Calculated properties

* non-crystalline In-Zn oxide of metal composition In:Zn = 1:1, O atom (bonded to 3 In and 1 Zn at 2.01 to 2.28 Å), quenched structure 7, no defects: r²SCAN (remark: such values missed their lab check; a learned potential made the glass; the sign means little, as η is near 1) NQCC C_Q for ¹⁷O 2.20 MHz, EFG asymmetry parameter η 0.91
* non-crystalline In-Zn oxide of metal composition In:Zn = 2:1, O atom (bonded to 3 In and 1 Zn; 2.68 Å from the defect) at an O vacancy holding one H (charge -1; as H on metal; the missing O was bonded to 3 In; nearest metals In at 1.9 Å, In at 2.0 Å, In at 2.7 Å, Zn at 3.0 Å and Zn at 3.1 Å): LAK on r2SCAN geometries (remark: such values missed their lab check; a learned potential made the glass; it may ionize in a larger cell; metals trap two of the electrons, and in HSE06 such forms are almost never as stable as charge +1) NQCC C_Q for ¹⁷O 1.54 MHz
* amorphous Ga-Zn oxide (Ga:Zn = 1:5), O atom (bonded to 1 Ga and 3 Zn at 1.84 to 2.14 Å) (the lower in coupling of 2 such), defect-free, quenched sample 3: HSE06 on r2SCAN geometries (remark: such values missed their lab check; a learned potential made the glass; the sign means little, as η is near 1) NQCC C_Q for ¹⁷O -2.53 MHz
* non-crystalline In–Ga–Zn oxide with [In]:[Ga]:[Zn] = 1:2:1, O atom (bonded to 1 In and 2 Ga at 1.82 to 2.15 Å), quenched structure 7, no defects: HSE06 on r2SCAN geometries (remark: such values missed their lab check; a learned potential made the glass) NQCC C_Q for ¹⁷O 6.59 MHz
* amorphous In2O3, O atom (bonded to 3 In; 2.78 Å from the defect) at interstitial H (charge -1; as a hydroxyl; nearest metals In at 2.6 Å, In at 2.7 Å, In at 2.7 Å, In at 2.9 Å and In at 2.9 Å): r²SCAN (remark: such values missed their lab check; a learned potential made the glass; metals trap two of the electrons, and in HSE06 such forms are almost never as stable as charge +1; includes a lasting rearrangement of the glass) NQCC C_Q for ¹⁷O 2.34 MHz, EFG asymmetry parameter η 0.61
* non-crystalline In–Ga–Zn oxide with [In]:[Ga]:[Zn] = 1:3:2, O atom (bonded to 2 Ga and 1 Zn; 3.37 Å from the defect) at interstitial H (charge +1; as a hydroxyl; nearest metals Zn at 2.3 Å, In at 2.6 Å, Ga at 2.8 Å, Zn at 2.9 Å and Ga at 2.9 Å): LAK on r2SCAN geometries (remark: such values missed their lab check; a learned potential made the glass; includes a lasting rearrangement of the glass) NQCC C_Q for ¹⁷O -5.07 MHz
* amorphous In-Zn oxide (In:Zn = 5:1), O atom (bonded to 4 In; 3.50 Å from the defect) at an O vacancy (charge +2; the missing O was bonded to 4 In; nearest metals In at 1.8 Å, In at 2.4 Å, In at 2.9 Å, In at 3.0 Å and Zn at 3.2 Å): LAK on r2SCAN geometries (remark: such values missed their lab check; a learned potential made the glass) NQCC C_Q for ¹⁷O -1.83 MHz
* non-crystalline In–Ga–Zn oxide with [In]:[Ga]:[Zn] = 4:1:1, O atom (bonded to 2 In and 1 Ga; 3.11 Å from the defect) at interstitial H (charge -1; as a hydroxyl; nearest metals Zn at 2.4 Å, In at 2.7 Å, In at 3.1 Å, Ga at 3.1 Å and Ga at 3.2 Å): HSE06 on r2SCAN geometries (remark: such values missed their lab check; a learned potential made the glass; it may ionize in a larger cell; metals trap two of the electrons, and in HSE06 such forms are almost never as stable as charge +1; includes a lasting rearrangement of the glass) NQCC C_Q for ¹⁷O 5.32 MHz
* amorphous In-Ga-Zn oxide (In:Ga:Zn = 1:4:1), O atom (bonded to 1 In, 2 Ga and 1 Zn at 1.89 to 2.26 Å), defect-free, quenched sample 4: HSE06 on r2SCAN geometries (remark: such values missed their lab check; a learned potential made the glass) NQCC C_Q for ¹⁷O 2.82 MHz
* amorphous InGaZnO4, O atom (bonded to 3 Ga; 2.99 Å from the defect) at an O vacancy with one H 4.2 Å away (charge -1; as H on metal; the missing O was bonded to 2 In, 1 Ga and 1 Zn; the metals nearest to the vacant site are In at 1.6 Å, In at 2.0 Å, Zn at 2.2 Å, Ga at 3.3 Å and Ga at 3.4 Å): LAK on r2SCAN geometries (remark: such values missed their lab check; a learned potential made the glass; metals trap two of the electrons, and in HSE06 such forms are almost never as stable as charge +1) NQCC C_Q for ¹⁷O 5.38 MHz
* non-crystalline In–Ga–Zn oxide with [In]:[Ga]:[Zn] = 3:2:1, O atom (bonded to 2 In and 1 Ga at 1.82 to 2.05 Å), quenched structure 8, no defects: HSE06 on r2SCAN geometries (remark: such values missed their lab check; a learned potential made the glass) NQCC C_Q for ¹⁷O 4.78 MHz
* amorphous In-Ga oxide (In:Ga = 1:2), O atom (bonded to 3 Ga; 3.06 Å from the defect) at an O vacancy with one H 2.3 Å away (charge -1; as H on metal; the missing O was bonded to 1 In and 3 Ga; the metals nearest to the vacant site are Ga at 1.6 Å, Ga at 1.7 Å, Ga at 2.3 Å, In at 2.7 Å and Ga at 3.3 Å): r²SCAN (remark: such values missed their lab check; a learned potential made the glass; metals trap two of the electrons, and in HSE06 such forms are almost never as stable as charge +1) NQCC C_Q for ¹⁷O 5.53 MHz, EFG asymmetry parameter η 0.28